Calculated properties

Q: What does vdW-DF give for the (0 1 0) facet of orthorhombic ditantalum pentoxide (Cmmm, #65) (19.5 Å thin film)?
A: The EA is 4.6 eV.
In the lab, Ta2O5 (phase not stated) shows an electron affinity of 3.3 eV.

Q: What does DFT (PBEsol) give for the (11-20) facet of trigonal In<sub>2</sub>BAs<sub>3</sub> (P3m1, #156) (4.0 Å thin film)?
A: The ionization energy is 5.3 eV.

Q: What does DFT (PBEsol) give for Zr substituting for In in AuInTe2 (P3m1) (1 in 9)?
A: The substitutional energy is -0.2 eV.

Q: What does DFT (PBEsol) give for the (1 1 0) facet of L10 NiFe (P4/mmm, #123) (8.7 Å thin film)?
A: The density of states N(E) averaged over approximately E<sub>F</sub> ± 0.2 eV is 0.916 states/eV per atom and the largest atomic spin magnetic moment is 2.914 Bohr magnetons.

Q: What does DFT (PBEsol) give for the (0001) surface of α-quartz SiO2 (P3121) (7.3 Å film)?
A: The average nearest-neighbor distance is 1.589 Å, the extent of the slab's atomic coordinates along the surface normal is 6.441 Å and the shortest interatomic distance is 1.524 Å.

Task: estimate the MACE-MPA-0+D3(BJ) (machine-learned potential) result for rhombohedral Ga<sub>3</sub>B<sub>2</sub>As<sub>4</sub>Sb (R3m, #160) (remark: without LO-TO splitting).
Answer: highest optical phonon frequency at Γ 481 cm^-1

Task: estimate the HSE06 hybrid DFT result for the (1 1 0) facet of rock salt barium monotelluride (Fm-3m, #225) (4.9 Å thin film).
Answer: EA 1.8 eV
When BaTe (cubic, Fm-3m) is measured, the electron affinity is 1.43 eV (298 K).

Q: What does r²SCAN+D3(BJ) give for a two-dimensional crystal of monoclinic TiSn<sub>2</sub>S<sub>6</sub> (C2/m, #12) (1-layer)?
A: The average nearest-neighbor distance is 2.499 Å, the height difference Δz between the highest and lowest atoms is 2.944 Å, the a is 3.576 Å and the cell length b is 18.77 Å.